First-principles data

compound & system & theory & remark & O 1s binding energy shift in the initial-state approximation, relative to the O mean in the pristine film [eV] & defect-induced initial-state shift in the O 1s binding energy of the same atom [eV] \\
\hline
amorphous InGaZnO$_4$ generated with a cooling rate of 3 K/ps & O atom (of a hydroxyl; neighbours Ga at 1.94 Å (which has 6 O), Ga at 2.07 Å (5 O), Zn at 2.50 Å (5 O); H at 0.972 Å; 0.97 Å from the defect) at interstitial H (charge -1; as a hydroxyl; nearest metals Ga at 2.4 Å, Ga at 2.5 Å, Zn at 2.5 Å, Ga at 2.6 Å and In at 2.7 Å) & r2SCAN meta-GGA & not checked against measurements; a learned potential made the glass; metals trap two of the electrons, and in HSE06 such forms are almost never as stable as charge +1; includes a lasting rearrangement of the glass; without the cell's charged background, about 0.2 eV higher per unit of positive charge; with the core hole its sign may differ & 0.34 & 0.22 \\
amorphous In-Ga-Zn oxide (In:Ga:Zn = 1:3:2) & O atom (bonded to 2 Ga and 1 Zn; 3.08 Å from the defect) at an O vacancy holding one H (charge -1; as H on metal; the missing O was bonded to 3 Ga; nearest metals Ga at 1.4 Å, In at 2.1 Å, Zn at 2.4 Å, Ga at 3.3 Å and Ga at 3.4 Å) & r2SCAN meta-GGA & not checked against measurements; a learned potential made the glass; metals trap two of the electrons, and in HSE06 such forms are almost never as stable as charge +1; without the cell's charged background, about 0.2 eV higher per unit of positive charge; with the core hole its sign may differ & 0.03 & 0.01 \\
a-InGaZnO (In:Ga:Zn = 1:1:2) & O atom (of a hydroxyl; neighbours Zn at 2.05 Å (which has 5 O), Zn at 2.06 Å (4 O), In at 2.37 Å (5 O); H at 0.966 Å; 0.97 Å from the defect) at interstitial H (charge +1; as a hydroxyl; nearest metals Zn at 2.5 Å, Zn at 2.6 Å, In at 2.8 Å, Zn at 2.8 Å and Zn at 2.9 Å) & r2SCAN meta-GGA & not checked against measurements; a learned potential made the glass; without the cell's charged background, about 0.2 eV higher per unit of positive charge; with the core hole its sign may differ & 1.07 & 1.82 \\
amorphous In-Ga-Zn oxide (In:Ga:Zn = 1:3:6) & O atom (bonded to 2 In and 2 Zn; 3.00 Å from the defect) at an O vacancy (charge 0; the missing O was bonded to 4 Zn; nearest metals Zn at 1.6 Å, Zn at 1.7 Å, Zn at 1.8 Å, Zn at 1.9 Å and Zn at 2.7 Å) & r2SCAN meta-GGA & not checked against measurements; a learned potential made the glass; with the core hole its sign may differ & -0.06 & 0.18 \\
a-InGaZnO (In:Ga:Zn = 4:1:1) & O atom (bonded to 1 In, 2 Ga and 1 Zn; 3.65 Å from the defect) at interstitial H (charge +1; as a hydroxyl; nearest metals In at 2.3 Å, In at 2.6 Å, Zn at 2.6 Å, In at 2.6 Å and In at 2.8 Å) & r2SCAN meta-GGA & not checked against measurements; a learned potential made the glass; without the cell's charged background, about 0.2 eV higher per unit of positive charge; with the core hole its sign may differ & 0.43 & 0.05 \\
amorphous Ga-Zn oxide (Ga:Zn = 1:5) & O atom (bonded to 4 Zn; 3.45 Å from the defect) at interstitial H (charge -1; as a hydroxyl; nearest metals Zn at 2.5 Å, Zn at 2.6 Å, Zn at 2.7 Å, Zn at 3.0 Å and Zn at 3.0 Å) & r2SCAN meta-GGA & not checked against measurements; a learned potential made the glass; it may ionize in a larger cell; metals trap two of the electrons, and in HSE06 such forms are almost never as stable as charge +1; without the cell's charged background, about 0.2 eV higher per unit of positive charge; with the core hole its sign may differ & -0.38 & -0.02 \\
a-InGaZnO (In:Ga:Zn = 4:2:3) & O atom (bonded to 2 In and 1 Zn; 3.26 Å from the defect) at an O vacancy (charge +2; the missing O was bonded to 1 In, 1 Ga and 1 Zn; nearest metals Zn at 2.1 Å, Ga at 2.4 Å, In at 2.5 Å, In at 3.0 Å and Zn at 3.0 Å) & r2SCAN meta-GGA & not checked against measurements; a learned potential made the glass; without the cell's charged background, about 0.2 eV higher per unit of positive charge; with the core hole its sign may differ & 0.09 & 0.18 \\
a-InGaZnO (In:Ga:Zn = 3:1:2) & O atom (of a hydroxyl; neighbours Zn at 1.94 Å (which has 4 O), In at 2.13 Å (6 O), In at 2.31 Å (5 O); H at 1.046 Å; 1.05 Å from the defect) at interstitial H (charge +1; as a hydroxyl; nearest metals Zn at 2.3 Å, Zn at 2.4 Å, In at 2.6 Å, In at 2.6 Å and In at 2.8 Å) & r2SCAN meta-GGA & not checked against measurements; a learned potential made the glass; without the cell's charged background, about 0.2 eV higher per unit of positive charge; with the core hole its sign may differ & 0.62 & 1.17 \\
amorphous In-Ga-Zn oxide (In:Ga:Zn = 2:1:1) & O atom (bonded to 2 Ga; to 1 In and 2 Ga without the defect; 3.49 Å from the defect) at an O vacancy (charge +2; the missing O was bonded to 1 In and 2 Ga; nearest metals In at 2.1 Å, Ga at 2.6 Å, Ga at 2.7 Å, Zn at 3.2 Å and In at 3.3 Å) & r2SCAN meta-GGA & not checked against measurements; a learned potential made the glass; without the cell's charged background, about 0.2 eV higher per unit of positive charge; with the core hole its sign may differ & -0.22 & -0.11 \\
a-InGaZnO (In:Ga:Zn = 3:1:1) & O atom (bonded to 3 In; 2.98 Å from the defect) at interstitial H (charge -1; as a hydroxyl; nearest metals In at 2.6 Å, In at 2.6 Å, In at 3.2 Å, Ga at 3.3 Å and Zn at 3.7 Å) & r2SCAN meta-GGA & not checked against measurements; a learned potential made the glass; metals trap two of the electrons, and in HSE06 such forms are almost never as stable as charge +1; without the cell's charged background, about 0.2 eV higher per unit of positive charge; with the core hole its sign may differ & -0.39 & 0.05 \\
a-InGaZnO (In:Ga:Zn = 10:1:1) & O atom (bonded to 2 In and 1 Ga; 2.86 Å from the defect) at an O vacancy holding two H (charge 0; as two H on metals; the missing O was bonded to 3 In; nearest metals In at 1.7 Å, In at 2.3 Å, In at 2.3 Å, In at 3.1 Å and In at 3.6 Å) & r2SCAN meta-GGA & not checked against measurements; a learned potential made the glass; with the core hole its sign may differ & 0.16 & 0.13 \\
a-InGaZnO (In:Ga:Zn = 1:1:4) & O atom (bonded to 1 In and 3 Zn; 3.56 Å from the defect) at interstitial H (charge -1; as a hydroxyl; nearest metals Zn at 2.2 Å, Zn at 2.4 Å, Zn at 2.4 Å, Ga at 2.6 Å and In at 2.9 Å) & r2SCAN meta-GGA & not checked against measurements; a learned potential made the glass; it may ionize in a larger cell; metals trap two of the electrons, and in HSE06 such forms are almost never as stable as charge +1; without the cell's charged background, about 0.2 eV higher per unit of positive charge; with the core hole its sign may differ & 0.20 & -0.08 \\
amorphous InGaO_x (In/Ga = 1/2) & O atom (bonded to 2 In and 1 Ga; 1.64 Å from the defect) at an O vacancy (charge +2; the missing O was bonded to 1 In and 2 Ga; nearest metals Ga at 1.7 Å, Ga at 1.9 Å, In at 2.2 Å, In at 3.2 Å and Ga at 3.5 Å) & r2SCAN meta-GGA & not checked against measurements; a learned potential made the glass; without the cell's charged background, about 0.2 eV higher per unit of positive charge; with the core hole its sign may differ & -0.36 & 0.24 \\
a-InGaZnO (In:Ga:Zn = 5:1:3) & O atom (bonded to 2 In and 2 Zn; 2.49 Å from the defect) at an O vacancy (charge +2; the missing O was bonded to 2 In and 2 Zn; nearest metals In at 2.4 Å, Zn at 2.5 Å, Zn at 2.5 Å, In at 2.7 Å and Zn at 3.0 Å) & r2SCAN meta-GGA & not checked against measurements; a learned potential made the glass; without the cell's charged background, about 0.2 eV higher per unit of positive charge; with the core hole its sign may differ & 0.68 & 0.73 \\
amorphous GaZnO_x (Ga/Zn = 2/1) & O atom (bonded to 3 Ga; 2.94 Å from the defect) at an O vacancy (charge 0; the missing O was bonded to 3 Ga; nearest metals Ga at 1.4 Å, Ga at 1.6 Å, Ga at 2.3 Å, Ga at 3.4 Å and Zn at 3.4 Å) & r2SCAN meta-GGA & not checked against measurements; a learned potential made the glass; with the core hole its sign may differ & 0.99 & 0.06 \\